Simulation summary

compound & symmetry & functional & result \\
\hline
Mn4Pd5Zn & P4/mmm, #123 & r2SCAN & largest spin moment within a sphere 4.13 μB \\
Sr2CdPuO6 & P2_1/c, #14 & r2SCAN+U & largest spin moment within a sphere 2.13 μB; best other order less best altermagnet -1.0 meV per magnetic atom \\
Li8NbO6 & P-1, #2 & r2SCAN & largest spin moment within a sphere 0.45 μB \\
Sr2RhRuO6 & C2/m, #12 & r2SCAN & largest spin moment within a sphere 1.46 μB \\
NiNb3Se6 & P6_322, #182 & r2SCAN & largest spin moment within a sphere 1.14 μB; mean spin splitting in the top 1 eV of filled states 0.028 eV; mean spin splitting in the bottom 1 eV of empty states 0.011 eV; largest spin polarisation of a current 0.0 %; best other order less best altermagnet 7.1 meV per magnetic atom \\
Y8NiCu2 & C2/m & r2SCAN & largest spin moment within a sphere 0.54 μB \\
Na3ScU2Te6 & C2/m & r2SCAN+rVV10 & largest spin moment within a sphere 2.75 μB \\
cobalt pentlandite (Co9S8) & - & r2SCAN & largest spin moment within a sphere 0.29 μB \\
CrPaGe2O8 & I-4m2, #119 & r2SCAN+U & largest spin moment within a sphere 2.58 μB \\
Yb2CuOsO6 & C2/m, #12 & r2SCAN+U & largest spin moment within a sphere 1.25 μB \\
Ti3Co2Zn3 & P-62m, #189 & r2SCAN & largest spin moment within a sphere 0.72 μB; mean spin splitting in the top 1 eV of filled states 0.014 eV; mean spin splitting in the bottom 1 eV of empty states 0.008 eV; largest spin polarisation of a current 0.0 %; best other order less best altermagnet 2.6 meV per magnetic atom \\
SrMgCo2Ge2 & P-3m1, #164 & r2SCAN & largest spin moment within a sphere 1.31 μB \\
Ca2CrAl3 & P63/mmc & r2SCAN & largest spin moment within a sphere 3.63 μB; best other order less best altermagnet -66 meV per magnetic atom \\
Na4Y3NpSe8 & R-3m & r2SCAN+rVV10 & largest spin moment within a sphere 3.69 μB \\
Y3VPd12 & P4/mmm, #123 & r2SCAN & largest spin moment within a sphere 1.72 μB \\
PdCrTe3 & R-3, #148 & r2SCAN & largest spin moment within a sphere 3.19 μB \\